## Li7Au2 (space group P-3m1)
r2SCAN results
shear modulus G: 7 GPa
modulus of elasticity in tension: 21 GPa